DFT results

| Formula | Symmetry | Theory | Formation energy [eV per atom] | measured |
|---|---|---|---|---|
| WAs14O24 | P1 | HSE06 hybrid DFT | -1.2 | - |
| ordered BeSnSb₀.₅P₁.₅ | No. 5 | r2SCAN+rVV10 | -0.2 | - |
| Ca₃CrSe₅ | No. 193 | r2SCAN meta-GGA | -1.6 | - |
| HfTeSe | No. 156 | optB86b-vdW | -1.1 | - |
| Ti₅Ru₃ | No. 123 | r2SCAN meta-GGA | -0.6 | - |
| CdGeP₂ chalcopyrite | - | HSE06+D3 | -0.1 | formation enthalpy = -97.2 kJ/mol |
| CuAlTe₂ | No. 122 | r2SCAN+rVV10 | -0.4 | - |
| Y₃Pd₂Au₃ | No. 189 | r2SCAN meta-GGA | -0.9 | - |
| YIr₂Si₂ | No. 139 | r2SCAN meta-GGA | -1.2 | - |
| NdBi₂O₄Cl | No. 123 | r2SCAN meta-GGA | -2.2 | - |
| YCu4P3 | P4/nmm | r2SCAN meta-GGA | -0.5 | - |
| CaPd4Si3 | P21/m | r2SCAN meta-GGA | -0.7 | - |